{"formula": "Sn₅SiGe₆", "sg": "P31m", "case": "neutral tin monovacancy (V_Sn) (site 1 of 2), 36-atom simulation cell, with respect to the elemental phases", "xc": "revTPSS", "remark": "doubtful: it includes the strain energy of another functional's geometry", "formation energy [eV]": 2.0}
{"formula": "IrPtSi₂", "sg": "Cm", "case": "neutral platinum monovacancy (V_Pt) (site 3 of 3), 32-atom simulation cell, with respect to the elemental phases", "xc": "PET-MAD-S 1.6 (machine-learned potential)", "formation energy [eV]": 2.2}
{"formula": "ordered Ge₀.₅Si₀.₅O₂", "sg": "P2₁", "case": "neutral oxygen monovacancy (V_O) (site 3 of 4), 24-atom simulation cell, with respect to the elemental phases", "xc": "DFT-PBEsol", "formation energy [eV]": 3.9}
{"formula": "ordered Sc₀.₇₅In₀.₂₅N", "sg": "Cmmm", "case": "neutral nitrogen monovacancy (V_N) (next to 1 In and 5 Sc), 32-atom simulation cell, with respect to the elemental phases", "xc": "MACE-MPA-0 (machine-learned potential)", "formation energy [eV]": 3.3}
{"formula": "2H-molybdenum diselenide", "sg": "P6₃/mmc", "case": "neutral selenium monovacancy (V_Se), 24-atom host supercell, Mo-rich regime", "xc": "PBE+D3(BJ)", "formation energy [eV]": 2.1}
{"formula": "ZrSnTe", "sg": "P4/nmm", "case": "neutral interstitial zirconium (Zrᵢ), 24-atom simulation cell, with respect to the elemental phases", "xc": "PET-MAD-S 1.6 (machine-learned potential)", "formation energy [eV]": 3.5}
{"formula": "Ta₈C₅", "sg": "R3̄m", "case": "neutral tantalum monovacancy (V_Ta) (3-fold site), 26-atom host supercell, Ta-rich regime", "xc": "PET-MAD-S 1.6 (machine-learned potential)", "formation energy [eV]": 4.0}
{"formula": "WMo3S8", "sg": "P-6m2", "case": "neutral W interstitial, 48-atom cell, from the pure elements", "xc": "PET-OMat-S (machine-learned potential)", "remark": "doubtful: it includes the strain energy of another functional's geometry", "formation energy [eV]": 4.8}
{"formula": "CdSnSb₂", "sg": "P3m1", "case": "neutral antimony-on-tin antisite defect (Sb_Sn), 36-atom simulation cell, with respect to the elemental phases", "xc": "DFT-PBEsol", "formation energy [eV]": 0.7}
{"formula": "ordered Hf₀.₇₅Zr₀.₂₅O₂", "sg": "P2/m", "case": "neutral interstitial lithium atom (Liᵢ), 24-atom simulation cell, with respect to the elemental phases", "xc": "PET-OMat-S (machine-learned potential)", "formation energy [eV]": -0.5}
{"formula": "BaPbZr2O6", "sg": "Amm2", "case": "neutral O vacancy (6-fold site), 30-atom cell, from the pure elements", "xc": "SCAN", "remark": "doubtful: it includes the strain energy of another functional's geometry", "formation energy [eV]": 7.0}
{"formula": "Cd4Hg2S3Se3", "sg": "P1", "case": "neutral Se vacancy (next to 3 Cd and 1 Hg), 24-atom cell, from the pure elements", "xc": "DFT-r2SCAN", "formation energy [eV]": 2.1}
{"formula": "NaFeF3", "sg": "Cmcm", "case": "neutral Li interstitial, 30-atom cell, from the pure elements", "xc": "r²SCAN+rVV10", "remark": "doubtful: the cell isn't fully relaxed", "formation energy [eV]": 0.4}
{"formula": "AgAu7", "sg": "Fm-3m", "case": "neutral Ag vacancy, 32-atom cell, Ag-rich", "xc": "PET-OMAD-S (machine-learned potential)", "formation energy [eV]": 0.7}
{"formula": "ordered In₀.₅Al₁.₅O₃", "sg": "R3", "case": "neutral oxygen monovacancy (V_O) (4-fold site), 40-atom simulation cell, with respect to the elemental phases", "xc": "DFT-PBEsol", "remark": "doubtful: it includes the strain energy of another functional's geometry", "formation energy [eV]": 4.7}
{"formula": "YSc₂N₃", "sg": "P2/m", "case": "neutral nitrogen monovacancy (V_N) (site 3 of 4), 24-atom simulation cell, with respect to the elemental phases", "xc": "DFT-PBE", "formation energy [eV]": 3.3}
{"formula": "BaSrZrNbO₆", "sg": "F4̄3m", "case": "neutral barium monovacancy (V_Ba), 40-atom simulation cell, with respect to the elemental phases", "xc": "DFT-PBE", "remark": "doubtful: it includes the strain energy of another functional's geometry", "formation energy [eV]": 2.5}
{"formula": "w-boron nitride", "sg": "P6₃mc", "case": "neutral interstitial hydrogen atom (Hᵢ), 36-atom host supercell, B-rich regime", "xc": "DFT-r2SCAN", "remark": "doubtful: it includes the strain energy of another functional's geometry", "formation energy [eV]": 5.5}
{"formula": "ordered Ge₁.₅Si₁.₅N₄", "sg": "P6̄", "case": "neutral interstitial hydrogen atom (Hᵢ), 28-atom simulation cell, with respect to the elemental phases", "xc": "DFT-r2SCAN", "remark": "doubtful: it includes the strain energy of another functional's geometry", "formation energy [eV]": 3.0}
{"formula": "ordered MgSn₀.₅Si₀.₅As₂", "sg": "C2", "case": "neutral silicon-on-tin antisite defect (Si_Sn), -3% biaxial (110) strain, 32-atom supercell, elemental reference states", "xc": "DFT-PBE", "remark": "doubtful: it includes the strain energy of another functional's geometry", "formation energy [eV]": -0.3}
{"formula": "GaAl5Sb6", "sg": "P3m1", "case": "neutral Al-on-Sb antisite (site 1 of 6), 48-atom cell, from the pure elements", "xc": "PET-OMat-S+D3(BJ) (machine-learned potential)", "formation energy [eV]": 2.4}
{"formula": "CoCuAl₂", "sg": "P4/mmm", "case": "neutral copper-on-aluminum antisite defect (Cu_Al), 32-atom simulation cell, with respect to the elemental phases", "xc": "DFT-PBE", "formation energy [eV]": 0.9}
{"formula": "Hf2SSe3", "sg": "P3m1", "case": "neutral S interstitial, under -2% of biaxial strain in the (0001) plane, 24-atom cell, from the pure elements", "xc": "MS2", "remark": "doubtful: it includes the strain energy of another functional's geometry", "formation energy [eV]": 1.9}
{"formula": "RuRhAl₂", "sg": "P4/mmm", "case": "neutral rhodium monovacancy (V_Rh), 32-atom simulation cell, with respect to the elemental phases", "xc": "DFT-PBEsol", "formation energy [eV]": 2.6}